Task: estimate the r2SCAN+rVV10 with HSE06 band edges result for the B₆O(011̄2)/MnS(100) interface.
Answer: valence offset (film less substrate) 0.34 eV and conduction offset (film less substrate) 0.32 eV

Q: What does r2SCAN+rVV10 give for Sn(110) on SrZnF₄(101) (remark: this method failed a lab check: work of separation)?
A: The work of separation is 0.50 J/m².

Task: estimate the r2SCAN+rVV10 with HSE06 band edges result for Au(001) on top of Li₃PO₄(010).
Answer: electron barrier 4.80 eV

Task: estimate the r2SCAN with HSE06 band edges result for LaSi deposited on ZnTe(110) (remark: this method failed a lab check: a barrier's change between two contacts on one III–V crystal; this method failed a lab check: a barrier's change between two nitrides or other such compounds on Si or Ge).
Answer: electron barrier 0.54 eV and hole barrier 1.42 eV

Q: What does r2SCAN+rVV10 give for Cu(111) on top of β-gallia-type Ga₂O₃(010)?
A: The spacing is 1.89 Å.

Q: What does r2SCAN+rVV10 with HSE06 band edges give for the InGaP₂(100) [zincblende (110)]/BaZrN₂(001) interface?
A: The valence offset (film less substrate) is -0.66 eV and the conduction offset (film less substrate) is -0.86 eV.

Task: estimate the HSE06 result for the Si₃Ge(112) [diamond structure (110)]/GaP(110) interface (remark: not checked against measurements).
Answer: valence offset (film less substrate) 0.69 eV and conduction offset (film less substrate) -0.69 eV

Q: What does r2SCAN+rVV10 with HSE06 band edges give for the B₂O₃(011̄1)/rhombohedral MoS₂(0001) interface?
A: The valence offset (film less substrate) is -4.03 eV and the conduction offset (film less substrate) is 3.07 eV.

Q: What does HSE06 with r2SCAN's spin-orbit shift give for a MoSTe/WSe₂ van der Waals heterostructure?
A: The calculated lower sheet's gap is 1.720 eV and the calculated upper sheet's gap is 1.490 eV.

Task: estimate the r2SCAN+rVV10 result for Cr(110) on top of tetragonal zirconia-type ZrO₂(001).
Answer: spacing 1.63 Å

Q: What does r2SCAN+rVV10 give for Li(110) on top of Nb-terminated NbB₂(0001)?
A: The work of separation is 2.32 J/m², the work of adhesion (at most twice the metal's surface energy) is 1.10 J/m², the contact angle is 0 degrees and the spacing is 2.49 Å.

Q: What does r2SCAN give for Ru3Ca on amorphous Al2O3 (remark: a learned potential made the glass)?
A: The work function of the parted electrode is 2.608 eV and the unrelaxed work of separation is 1.895 J/m².

Q: What does r2SCAN+rVV10 give for LaP(100) on cubic HfO₂(111)?
A: The work of separation is 0.84 J/m², the shortest distance across is 2.48 Å and the interface dipole is -0.45 eV.

Task: estimate the r2SCAN with HSE06 band edges result for MoB deposited on InP(001) (remark: this method failed its lab check).
Answer: electron barrier 0.34 eV and hole barrier 1.00 eV

Task: estimate the r2SCAN+rVV10 result for the ZnSe(110)/AlGaAs₂(100) [zincblende (110)] interface, lattice match 3 (remark: this method missed its lab check).
Answer: valence offset (film less substrate) -0.65 eV and conduction offset (film less substrate) -0.25 eV

Task: estimate the r2SCAN with HSE06 band edges result for AuPb₂ deposited on AlGaSb₂(110) (remark: this method failed its lab check).
Answer: electron barrier 0.57 eV and hole barrier 0.28 eV

Q: What does r2SCAN give for Er₃Si₅ deposited on Si(111), with segregated F?
A: The interface energy is -1.55 J/m².

Q: What does r2SCAN give for crystalline V3TaC4 on amorphous ZrO2 with 2 O/nm² between them (remark: a learned potential made the glass)?
A: The work function of the parted electrode is 5.290 eV and the unrelaxed work of separation is 2.654 J/m².

Q: What does r2SCAN+rVV10 give for Fm-3m TiC(100) on C2/c LuNbO4(110) (remark: this method failed a lab check: work of separation)?
A: The work of separation is 0.97 J/m².

Q: What does a dielectric-dependent hybrid+SOC give for the β-Al₁.₂₅In₀.₂₅Ga₀.₅O₃/β-(AlₓGa₁₋ₓ)₂O₃ (x = 0.125) heterojunction, strained to β-Al₁.₂₅In₀.₂₅Ga₀.₅O₃ (010) (remark: this method failed a lab check: barrier for holes)?
A: The hole barrier from the first layer into the second is -0.168 eV.

Task: estimate the r2SCAN result for Ca₂N deposited on GaN(0001̄).
Answer: interface energy 0.85 J/m²

Q: What does r2SCAN with hybrid band edges give for 4H-SiC with an Al₀.₉Hf₀.₁O₁.₅₅ overlayer (remark: a learned potential made the glass; this method failed a lab check: barrier for electrons)?
A: The electron barrier is 0.958 eV.

Q: What does r2SCAN+rVV10 give for Ac₂O₃(0001) on CaCd₂Sb₂(0001)?
A: The work of separation is 0.56 J/m², the shortest distance across is 2.21 Å and the interface dipole is -0.58 eV.

Q: What does r2SCAN+rVV10 with HSE06 band edges give for Ga(010) on top of LiAlO₂(100)?
A: The electron barrier is 2.76 eV.

Q: What does r2SCAN+rVV10 give for MoO₃(100) on Lu₂WO₆(100)?
A: The work of separation is 0.62 J/m², the shortest distance across is 2.29 Å and the interface dipole is 0.01 eV.

Q: What does r2SCAN+rVV10 give for P4mm BaTiO3(110), distorted by relaxation, on monolayer WS2 (remark: this method missed its lab check)?
A: The electronic permittivity of the film's bulk crystal along the normal is 5.81.

Q: What does r2SCAN+rVV10 give for MoTeSe on MoSe2?
A: The binding energy is 17.36 meV/Å², the spacing is 3.521 Å and the interface dipole is 0.034 eV.

Task: estimate the r2SCAN result for amorphous SiO₂/largely crystalline HfO₂ with a mixed oxide layer of 75% Sc and 25% Gd (remark: a learned potential made the glass).
Answer: threshold shift -0.302 V, added thickness 2.237 Å and energy per cation from its crystalline oxide 0.134 eV

Task: estimate the r2SCAN+rVV10 result for ZrSiSe(001) on rhombohedral Ga₂O₃(011̄2) (remark: this method failed a lab check: work of separation).
Answer: work of separation 0.81 J/m²

Task: estimate the r2SCAN result for Ti₃Ta on SiO₂ (remark: a learned potential made the glass).
Answer: effective work function 3.838 eV, work function of the parted electrode 3.528 eV and unrelaxed work of separation 3.222 J/m²

Q: What does r2SCAN+rVV10 give for Ni₃S₂(101̄1) on B₄C(010)?
A: The shortest distance across is 1.86 Å.

Task: estimate the r2SCAN+rVV10 with HSE06 band edges result for Re(0001) on top of TiO2-terminated SrTiO₃(001).
Answer: electron barrier 0.29 eV